Simulation summary

Compound; Theory; Remark; log10 of the site-normalized forward rate constant in s⁻¹ at unit coverages, 200 °C; log10 of the site-normalized forward rate constant in s⁻¹ at unit coverages, 300 °C; log10 of the site-normalized forward rate constant in s⁻¹ at unit coverages, 400 °C; log10(k_rev/s⁻¹) at 300 °C, per site at unit coverages
conversion of adsorbed CH3N(CH)CH2 and adsorbed oxygen into adsorbed CH3N(CH)CH and adsorbed OH on Mo(110); harmonic transition-state theory on rev-vdW-DF2; this method missed its lab check on barriers; -0.9; 1.5; 3.2; 8.0